Calculated properties

We ran HSE06+SOC on hole carriers in ScInO3 in R-3, rhombohedral and found that its thermopower at 600 K for a doping level of 1e+18 cm⁻³ is 849 μV/K, its thermopower at 600 K for a doping level of 1e+19 cm⁻³ is 651 μV/K, its thermopower at 600 K for a doping level of 1e+20 cm⁻³ is 453 μV/K and its thermopower at 600 K for a doping level of 1e+21 cm⁻³ is 256 μV/K.
When hole carriers in CH3NH3AsO2·H2O in P2_1, monoclinic is calculated with HSE06+SOC, the thermopower at 600 K for a doping level of 1e+18 cm⁻³ is 647 μV/K, the thermopower at 600 K for a doping level of 1e+19 cm⁻³ is 448 μV/K, the thermopower at 600 K for a doping level of 1e+20 cm⁻³ is 250 μV/K and the thermopower at 600 K for a doping level of 1e+21 cm⁻³ is 66 μV/K.
When Sr2CrO3Br in P4/nmm (at 300 K) is calculated with r2SCAN+U+rVV10, the phonon thermal conductivity along the a axis is 5.9 W/m·K and the lattice thermal conductivity along the b axis is 5.9 W/m·K.
We ran DFT (r2SCAN) on zincblende CdS and found that its directionally averaged linear thermal expansion coefficient αL at 100 K is 0.0 ppm/°C, its directionally averaged linear thermal expansion coefficient αL at 200 K is 3.1 ppm/°C, its directionally averaged linear thermal expansion coefficient αL at 300 K is 4.0 ppm/°C, its directionally averaged linear thermal expansion coefficient αL at 400 K is 4.4 ppm/°C, its directionally averaged linear thermal expansion coefficient αL at 500 K is 4.6 ppm/°C and its directionally averaged linear thermal expansion coefficient αL at 700 K is 4.8 ppm/°C. In the lab, CdS (hexagonal, P63mc) shows a linear thermal expansion coefficient of 4 10⁻⁶/K (300 K).
We ran DFT (r2SCAN) on CaMn2PN in Cmcm, orthorhombic (600 K) and found that its cubic-to-harmonic force ratio in percent at classical thermal displacements is 24, its four-phonon share of heat-carrying phonon scattering in per cent is 7 and its coherences' conductivity κC as a percentage of total lattice thermal conductivity is 5.
We ran DFT (r2SCAN) on ErRh2Si2 in I4/mmm, tetragonal and found that its resistivity ρ at 300 K is 18.0 μΩ cm.
When Na4Cd2Si3O10 in C2/c, monoclinic is calculated with DFT (r2SCAN) (remark: without LO-TO splitting), the top zone-centre optical mode is 1043 cm^-1.
We ran r2SCAN+SOC on conduction-band electrons in Ag3BO3 in R-3c, rhombohedral and found that its thermopower at 300 K for a doping level of 1e+18 cm⁻³ is -426 μV/K, its thermopower at 300 K for a doping level of 1e+19 cm⁻³ is -233 μV/K and its thermopower at 300 K for a doping level of 1e+20 cm⁻³ is -80 μV/K.